r2SCAN gives Sc2Pd5Cu (space group Pbam) a modulus of the copper nuclear quadrupole coupling e²Qq/h of 17.2 MHz and a maximum copper nuclear quadrupole resonance (NQR) frequency of 8.95 MHz.
r²SCAN with spin–orbit coupling predicts that Mn2HfSe4 (space group P4122) has a magnetic anisotropy constant K of -0.017 MJ/m³ and a magnetocrystalline anisotropy (MCA) of -0.0089 meV per magnetic atom.
r²SCAN+U predicts that Fr2LiMoF6 (space group Fm-3m) has a calculated bandgap energy of 4.91 eV.
r2SCAN gives Pt2Ag3Au4 (space group C2/m) a shear modulus of elasticity of 35.9 GPa, a Young modulus of 100 GPa, a transverse contraction ratio of 0.39, a theoretical density of 16.4 g/cm^3, a bulk modulus −V(∂P/∂V) of 155 GPa and an elastic anisotropy index Aᵁ of 1.1.
r²SCAN+U predicts that MgCoF5 (space group Immm) has a mean atomic spin moment of cobalt including its induced spin density of 4 μ_B.
r2SCAN gives Li2ZrF6 (space group C2/c) an average Bader charge of Li of 0.92 e, an average Bader charge of Zr of 2.90 e and an average Bader charge of F of -0.79 e.
r2SCAN predicts that RbNaTa2O6 (space group P4/mmm) has an energy spacing of the two uppermost valence bands of 0.00 eV.
r2SCAN predicts that GdRuO4 (space group P-1) has a per-atom electron population of the occupied O(2p) states of 4.8 and a DOS-weighted average of E − E_VBM over occupied O 2p states of -3.13 eV.
r2SCAN gives Mg12PtIn3 (space group P4/mmm) a bulk modulus K of 50 GPa.
r2SCAN gives Na3Mn2PuSe6 (space group C2/m) a mean atomic volume of 23.3 Å³ per atom.
r²SCAN+U predicts that Na2CuCl4 (space group C2/m) has a Cu–Cl nearest-neighbor distance of 2.29 Å and a Na–Cl nearest-neighbor distance of 2.73 Å.
r2SCAN predicts that Y3PtN (space group Cmcm) has a net spin moment of 0.08 Bohr magnetons per atom.
r²SCAN shifted to the HSE06 gap predicts that BaNd2BeO5 (space group P2_1/c) has a n (E ∥ b, λ = 589 nm) of 2.03, a principal refractive index at 589 nm (axis inclined 11° to c) of 2.05 and a 589 nm refractive index along an indicatrix axis inclined at 12° to a of 2.07.
r²SCAN+rVV10 gives Na2CaPbCl6 (space group R3) a m*_DOS (electrons) of 1.5 m0, a 300 K effective density of conduction-band states N_C of 4.5e+19 cm^-3, a CB1–CB2 separation of 0.51 eV, a m_h* of 6.2 m0, a hole density-of-states effective mass of 9.7 m0 and a VB effective density of states at 300 K of 7.5e+20 cm^-3.
r²SCAN+U gives Cs4PbNp3O12 (space group Im-3m) a ΔH_f of -2.57 eV/atom.
HSE06 predicts that NaSrAlF6 (space group Pna2_1) has a calculated E_g (direct) of 9.56 eV and a calculated E_g^SOC of 9.56 eV.
r2SCAN predicts that Au2GaBi (space group Pmmn) has a real permittivity ε′ at 633 nm of -23 and an imaginary permittivity ε″ at 633 nm of 20.
r²SCAN+rVV10 gives K2La2PaS6 (space group C2/m) an average Bader charge of K of 0.82 e, an average Bader charge of La of 1.92 e, an average Bader charge of Pa of 2.24 e and an average Bader charge of S of -1.29 e.
r²SCAN+rVV10 predicts that ordered Ca3Sb0.5As1.5 (space group Cmc2_1) has a ΔH_f of -1.26 eV/atom.
r2SCAN predicts that K5Hf2F13 (space group C2/m) has an E_above_hull of 1 meV per atom, a cohesive energy of 5.06 eV/atom, a theoretical density of 3.94 g/cm^3 and a DFT+SOC formation energy of -3.642 eV/atom.
r2SCAN predicts that La2CuSn (space group P21/m) has a ħω_p of 1.78 eV, an RMS Fermi velocity of 2.54 ×10⁵ m/s, a ρλ of 41.8 ×10⁻¹⁶ Ω m², a smallest principal plasma frequency of 1.52 eV, a ħω_p (max) of 1.93 eV and a ρλ along the most favorable axis of 36.1 ×10⁻¹⁶ Ω m².
r2SCAN gives ordered ZrGe0.25Si0.75 (space group Pm) a Zr 4d projected DOS at the Fermi level (states/eV per Zr atom) of 0.33, a Ge 4s projected DOS at the Fermi level (states/eV per Ge atom) of 0.005, a Ge 4p projected DOS at the Fermi level (states/eV per Ge atom) of 0.054 and a Si 3p projected DOS at the Fermi level (states/eV per Si atom) of 0.061.
r2SCAN predicts that NbWNi14 (space group P4/mmm) has a ħω_p of 2.39 eV, an RMS Fermi velocity of 1.60 ×10⁵ m/s, a ρλ of 18.6 ×10⁻¹⁶ Ω m², a smallest principal plasma frequency of 1.81 eV, a ħω_p (max) of 2.64 eV and a ρλ along the most favorable axis of 16.5 ×10⁻¹⁶ Ω m².
HSE06 predicts that CsS2O4 (space group P21/c) has a calculated bandgap energy of 3.80 eV.